Computed values

| Crystal | System | Method | Remark | Molecular adsorption energy (negative if bound) [eV] |
|---|---|---|---|---|
| amorphous Al2O3 with 7.2 OH per nm² | (2,4-dimethylpentadienyl)(ethylcyclopentadienyl)ruthenium adsorbed, 1.11 nm² cell | rev-vdW-DF2//r2SCAN+rVV10 | not checked against measurements; one patch of a glass that a learned potential made; the slab has a lower form | -1.09 |
| amorphous SiO2 with 4.1 OH per nm² | MoO2Cl2 adsorbed on a full inhibitor layer of pyridine (bound by pyridine → pyridine*; 2.1 per nm²), 1.45 nm² cell | HSE06-D3(BJ)//r2SCAN+rVV10 | not checked against measurements; one patch of a glass that a learned potential made; the slab has a lower form | -1.18 |